Simulation summary

DFT (LDA) predicts that a substitutional tantalum impurity at the hafnium site (Ta_Hf) (12-fold site) in Hf6VAs2 (space group P31m) (substitution level 1/18) has a density of states within about 0.4 eV of the Fermi level of 0.763 states/eV per atom.